Computed values

According to TASK, P on Si's site with added H near the interface of nitrided SiO2 on the polar faces of 4H-SiC (5.8 Å into the 4H-SiC from interface 1, the Si face, (0001), of 4H-SiC against nitrided SiO2) (remark: one site in one model; a metastable level in HSE06; the same calculation in HSE06 missed its lab check) has a thermodynamic transition level ε(+1/0) relative to the 4H-SiC valence band maximum of 0.82 eV.